DFT results

monoclinic BaGeS₃ in P2₁/c / r2SCAN+rVV10 / pressure derivative of the band gap -52.6 meV/GPa / calculated V(dE_g/dV) 1.41 eV / calculated hydrostatic deformation potential of the lowest direct gap (dE/d ln V) 1.20 eV / bulk modulus (K) 26.8 GPa
triclinic NiGaO₃ in P1̄ / r2SCAN+U / pressure derivative of the band gap 6.2 meV/GPa / calculated V(dE_g/dV) -1.30 eV / calculated hydrostatic deformation potential of the lowest direct gap (dE/d ln V) -0.75 eV / d ln μ/d ln V of the magnetic moment μ 1.44 / bulk modulus (K) 208 GPa